Simulation summary

When Cs2LiMnH6 (P-3m1) is calculated with rSCAN, the formation energy is -0.29 eV/atom. We ran r2SCAN+SOC on In3Se4 (110) (#12) (3.8 Å thin film) (remark: doubtful: a missing or small moment may come from starting with too little spin, or none) and found that its work function is 4.93 eV. We ran r2SCAN on a neutral H interstitial in LaNiCu11 (P-1) (26-atom cell, from the pure elements) and found that its formation energy is 0.07 eV. We ran SevenNet-l3i5 (machine-learned potential) on Zr2PtPd (#31) and found that its shear modulus (Hill average) is 25.91 GPa, its Young's modulus (Hill average) is 73.23 GPa, its Poisson's ratio (Hill average) is 0.413, its longitudinal speed of sound in a polycrystal is 4.105 km/s, its transverse speed of sound in a polycrystal is 1.577 km/s and its elastic Debye temperature is 198.6 K. When the (11-20) surface of Hf2ZrC2N (P3m1) (6.5 Å film) is calculated with LDA, the work function is 3.10 eV. We ran PBEsol on the point defect V_Ga (q = 0) (3-fold site) in La2Cu3Ga6 (#157) (33-atom host supercell) and found that its density of states within about 0.4 eV of the Fermi level is 0.532 states/eV per atom. We ran r2SCAN+D3(BJ) on the point defect V_S (q = 0) (site 4 of 8) in TaW2MoS8 (#8) (24-atom host supercell) and found that its mean outward shift of the defect site's first shell of neighbours is -0.107 Å and its largest shift of a host atom is 0.146 Å. We ran PBEsol on HfTi2Pt2NiAl3 (#38) and found that its density of states within about 0.4 eV of the Fermi level is 0.563 states/eV per atom, its shear modulus (Hill average) is 72.11 GPa, its Young's modulus (Hill average) is 189.0 GPa, its highest zone-centre vibration of the computed cell is 345.5 cm⁻¹, its Poisson's ratio (Hill average) is 0.311 and its longitudinal speed of sound in a polycrystal is 5.233 km/s. When Ag5In (R32) is calculated with SevenNet-l3i5 (machine-learned potential), the elastic constant C44 is 12.46 GPa, the Poisson's ratio (Hill average) is 0.424, the longitudinal speed of sound in a polycrystal is 3.223 km/s, the transverse speed of sound in a polycrystal is 1.170 km/s and the elastic Debye temperature is 149.0 K. We ran r2SCAN on a 2D form of Hf2TaSSe5 and found that its density of states within about 0.4 eV of the Fermi level is 0.336 states/eV per atom. We ran r2SCAN on ZrPd2In (#225) and found that its volume is 17.8 Å³/atom. We ran vdW-DF on La substituting for Lu in LuMoO4 (C2/c) (1 in 4) (remark: doubtful: it includes the strain energy of another functional's geometry) and found that its substitution energy is 0.06 eV.